The etch step (*Si)2Si(OH)2 + OH(g) → (*Si)Si(OH)3 + *Si• (OH• breaking the Si-Si back bond; once the site has reacted with 1 H2O) on H-terminated Si(111) with one H per top-layer Si atom (1.15 nm² slab cell) was studied in r2SCAN+rVV10 (remark: the path was followed in a higher electronic state), where its ZPE correction to the reaction energy (separated reactants → product) equals 0.12 eV.